Simulation summary

Q: What does r2SCAN+U give for the (111) surface of columbite nickel niobate?
A: The specific surface energy is 1.17 J/m².

Task: estimate the r2SCAN+rVV10 result for the (10-11) surface of NiAs-type scandium monotelluride.
Answer: specific surface energy 0.97 J/m²

Q: What does DFT-r2SCAN give for the (10-11) surface of GaLuO6Zn3 (R3m)?
A: The specific surface energy is 1.11 J/m².

Q: What does r2SCAN+rVV10 give for the (10-10) surface of Hf2NZn (P6_3/mmc)?
A: The specific surface energy is 1.90 J/m².

Task: estimate the DFT-r2SCAN result for the (101) surface of Au3In4Rb (P4/mmm).
Answer: specific surface energy 0.51 J/m²

Task: estimate the DFT-r2SCAN result for the (01-12) surface of Fe9Lu2Tm (R-3m).
Answer: specific surface energy 1.87 J/m²

Task: estimate the DFT-r2SCAN result for the (0001) surface of hexagonal GeMn3.
Answer: specific surface energy 1.26 J/m²

Q: What does DFT-r2SCAN give for the (110) surface of Sm2TlTe (Fm-3m)?
A: The specific surface energy is 0.54 J/m².

Q: What does DFT-r2SCAN give for the (001) surface of spinel zinc manganite (remark: may be polar)?
A: The specific surface energy is 1.10 J/m².

Task: estimate the DFT-PBEsol result for the (101) surface of B6Cr2V3 (Cmmm) (non-spin-polarized).
Answer: specific surface energy 3.34 J/m²

Task: estimate the r2SCAN+rVV10 result for the (110) surface of C6N6O3 (P2_12_12_1) (remark: perhaps lowered by a distortion).
Answer: specific surface energy 0.07 J/m²

Q: What does DFT-r2SCAN give for the (001) surface of AlGe (P-1)?
A: The specific surface energy is 0.40 J/m².